Compound, Symmetry, Case, Method, Remark, Result, experiment
SrTa2O6, P-31m, -, GGA-PBEsol, -, energy of formation -3.06 eV/atom, -
MoSi2C3, P63mc, -, optB88-vdW, -, density of states within about 0.4 eV of the Fermi level 0.314 states/eV per atom, -
hexagonal TeAsCl, P6_3mc, -, HSE06+D3(BJ), -, mean electron mass 0.21 m_e, -
NaCl-type lithium iodide, -, "(110) surface, 6.3 Å film", LDA, -, electron affinity 2.64 eV, LiI (Fm-3m): electron affinity = 1.4 eV
rhombohedral YSc3In4N8, R3m, -, GGA-PBEsol, -, energy of formation -0.90 eV/atom, -
trigonal BaLa2Se3, P-3m1, "(10-10) surface, 7.5 Å film", HSE, doubtful: it includes the strain energy of another functional's geometry, surface energy 1.08 J/m2, -
orthorhombic CrRh5, Cmmm, -, GGA-PBEsol, -, longitudinal speed of sound in a polycrystal 6.572 km/s; transverse speed of sound in a polycrystal 3.822 km/s; elastic Debye temperature 534.4 K, -
monoclinic TiSnTaS6, Cm, "free-standing 2D crystal, 2 layers", HSE06+D3(BJ), -, theoretical band gap 0.00 eV, -
monoclinic InGa3Al6As6Sb4, C2, -, HSE, -, energy of mixing from Ga2Al3As3Sb2 and In2Al3As3Sb2 in the I-4m2 structure 1.209 meV/atom, -
BaIr4Ge6, I-42m, -, SevenNet-0 (machine-learned potential), doubtful: the cell is unstable against strain in DFT, bulk modulus 124 GPa, -
hexagonal Hf2Fe3Sn, P6_3/mmc, "(10-10) surface, 13.1 Å film", GGA-PBEsol, -, work function 4.03 eV, -
rhombohedral Cd7ZnS7Te, R3m, "S_i^× center, 48-atom cell", HSE, "doubtful: the cell, or its vacuum, may be too small for this result", theoretical widest gap near the Fermi level 1.197 eV; theoretical gap between filled and empty levels 1.197 eV, -
tetragonal La2ScAg, P4mm, "(110) surface, 5.0 Å film", r²SCAN, -, density of states within about 0.2 eV of the Fermi level 1.202 states/eV per atom, -
cubic Co2ZnSi, Fm-3m, "(110) surface, 5.9 Å film", GGA-PBEsol, -, work function 5.00 eV, -
Rb2Li2ZnCdSe4, C222, -, vdW-DF-C09, -, volume 24.8 Å³/atom, -
Ni2AuCuSn4, P-3m1, "Zn substituting for Sn (next to 3 Cu and 3 Ni), 1 in 16", r2SCAN+SOC, doubtful: it includes the strain energy of another functional's geometry, substitution energy 0.61 eV, -